DFT results

| Formula | Space group | Method | Result |
|---|---|---|---|
| Cu2N2Sr | P2/m, #10 | PBEsol | B0 92 GPa |
| Mg6SbPAs2 | Fmm2 | PET-OMat-S (machine-learned potential) | shear modulus (VRH average) 26.12 GPa; Young's modulus E in the Hill approximation 65.22 GPa; highest zone-center phonon frequency of the computed cell 336.4 cm-1; Mg3PAs–Mg3SbAs mixing energy (Pm endmembers as reference) -3.466 meV per atom; isotropic Poisson ratio (VRH) 0.248; polycrystalline longitudinal elastic wave velocity vl 5.111 km s⁻¹ |